Simulation summary

1. Sc3NiGa3Ge2 (space group P-62m), (10-10) surface, 5.7 Å film: DFT-LDA work function 3.87 eV
2. orthorhombic Ge4 Ir1 Pt3 Sc2 (space group C222, orthorhombic), aluminum substitutional on germanium (site 1 of 3), 1/12 substitution: r²SCAN density of states within about 0.4 eV of the Fermi level 0.423 states/eV per atom